Calculated properties

r2SCAN with HSE06 band edges run on CoZr on an amorphous SiO2 substrate (remark: a learned potential made the glass; doubtful) finished: p-type SBH = 5.81 eV
r2SCAN with HSE06 band edges run on Mo3Sn on amorphous Al2O3 (remark: a learned potential made the glass; doubtful) finished: p-type SBH = 4.14 eV
r2SCAN with HSE06 band edges run on Mn3Co on an amorphous ZrO2 substrate (remark: a learned potential made the glass; doubtful) finished: p-type SBH = 3.70 eV
r2SCAN with HSE06 band edges run on In3Pt on an amorphous Al2O3 substrate (remark: a learned potential made the glass; doubtful) finished: p-type SBH = 4.41 eV